Calculated properties

harmonic transition-state theory on optB88-vdW//rev-vdW-DF2 gives SiHCl₂* → SiHCl* + Cl* on the Si/Ti-terminated C54-TiSi₂(131) surface (lattice parameters a < b < c) (remark: the same calculation in rev-vdW-DF2 missed its lab check on barriers; no saddle, as the path falls straight to the products) a log₁₀ of the forward rate constant kf (s⁻¹) at 200 °C of 12.4, a log₁₀ of the forward rate constant kf (s⁻¹) at 300 °C of 12.4, a log₁₀ of the forward rate constant kf (s⁻¹) at 400 °C of 12.3 and a log10 kb (s⁻¹ per site, unit coverages) at 300 °C of 4.3. harmonic transition-state theory on r²SCAN+rVV10//rev-vdW-DF2 gives Si₂H₆* → SiH₃SiH₂* + H* on acac-precovered Mo(110) (2.3 acac/nm²) (1.75 nm² cell, acac: acetylacetonate) (remark: the same calculation in rev-vdW-DF2 missed its lab check on clean surfaces' barriers; the layer has a lower arrangement that the search missed; further bonds break past the saddle) a log10 of the reactive sticking probability at 300 °C, assuming no blocking by the layer of 0.0. HSE06 at r²SCAN's lattice gives the beryllium-phosphorus pair (Be_Ga–P_N) in wurtzite GaN (q = +1, point group C1) a ⟨d(Be–N)⟩ over 3 N neighbors of the defect Be of 1.696 Å. optB88-vdW//rev-vdW-DF2 predicts that the surface reaction Ru(acac)3(ads) → Ru(acac)2(ads) + acac(ads) on Ru(10-15) at an initial Al coverage of 5.9 nm⁻² (1.69 nm² cell, acac: acetylacetonate) (remark: the same calculation in rev-vdW-DF2 missed its lab check on clean surfaces' barriers; a lower path, on which other bonds change too, may exist; the clean surface was searched harder than the layer; it binds differently on the clean surface) has a difference in gas-referenced transition-state energy between the covered and clean surfaces (covered − clean) of 3.39 eV.